DFT results

Crystal	Space group	observed	Method	Remark	Result
Dy3ReO7	C2221	-	DFT-r2SCAN	-	ΔE to next VB (same spin) 0.18 eV
TlV4O8	Cm	-	r2SCAN + SOC	-	MAE per unit volume 0.039 MJ/m³; E_MCA 0.0091 meV per magnetic atom; spin-only saturation magnetization μ₀M_s 0.39 T
La3Cu4Ge4	Immm	-	DFT-r2SCAN	-	unscreened plasma energy of the conduction electrons 3.10 eV; lowest bare plasma energy over all polarisations 2.45 eV; position of the lowest plasmon resonance 14.26 eV; αs (opaque sample) 50 %; daylight transmission at 10 nm thickness 31 %; spectral extent of optical hyperbolicity 0.00 eV
Rb3Hg4F12	Im-3	-	DFT-r2SCAN	-	Bader volume averaged over Rb sites 25.3 Å³; Bader volume averaged over Hg sites 17.4 Å³; Bader volume averaged over F sites 15.5 Å³
Cu2MgO4	P3m1	-	DFT-r2SCAN	-	NN Cu–O separation 1.90 Å; NN Mg–O separation 1.93 Å
LiBC2O4F2	Cmcm	-	DFT-r2SCAN	-	me* along c 5.1 m_e; electron effective mass along b 13 m_e; conduction-band effective mass along a 34 m_e
UCo2	Fd-3m	-	DFT-r2SCAN	-	C_abs/V of a small sphere in water (400–700 nm) 7.9 μm²/μm³; C_abs/V of a small sphere in water (700–1350 nm) 2.3 μm²/μm³
InF3 (indium(III) fluoride)	Im-3	InF3 (R-3c): refractive index 1.453 (at 589 nm)	r2SCAN shifted to the HSE06 gap	-	long-wavelength refractive index 1.43; high-frequency dielectric constant 2.06; optical constant n at 589 nm 1.44; νd 72; E_onset (direct absorption, α = 1/μm) 6.83 eV; calculated E_onset − Eg 0.45 eV
Ca3PaPu2N6	C2/m	-	DFT-r2SCAN	-	average volume per atom 15.4 Å³ per atom
ordered CoSb0.25As0.75	Pm	-	DFT-r2SCAN	-	average Bader charge of Co 0.10 e; average Bader charge of Sb 0.30 e; average Bader charge of As -0.23 e
La3ZnIn2	P-3m1	-	DFT-r2SCAN	-	resistivity–mean free path product along the worst axis 28.6 ×10⁻¹⁶ Ω m²
ordered Hg0.5Zn0.5Se0.5S0.5	R3m	-	r2SCAN+rVV10	-	Vzz(Zn) -1.48 ×10²¹ V/m²; quadrupole asymmetry parameter for zinc 0.00; abs(CQ) for Zn 4.37 MHz; highest nuclear quadrupole resonance frequency of zinc 1.31 MHz; Vzz(Se) 6.00 ×10²¹ V/m²; quadrupole asymmetry parameter for selenium 0.00
Li2MgMnF6	R3	-	r2SCAN+U shifted to the HSE06 gap	-	long-wavelength refractive index 1.42; high-frequency dielectric constant 2.02; optical constant n at 589 nm 1.43; zero-frequency electronic birefringence Δn(0) 0.004; birefringence Δn at 589 nm 0.004; νd 100
Cs2Nb3F9	C2/m	-	DFT-r2SCAN	-	calculated energy band gap 1.68 eV
Sr5In9	R-3m	-	DFT-r2SCAN	metallic, and in good metals electrons carry most of the heat	B/G 1.77; longitudinal acoustic velocity 3.39 km/s; shear wave velocity 1.92 km/s; Debye sound velocity vD 2.14 km/s; θD 204 K; minimum lattice thermal conductivity κ_min 0.41 W/m-K
Na2CeYO4	P2/m	-	r2SCAN+U	-	total magnetic moment per atom 0.00 μB per atom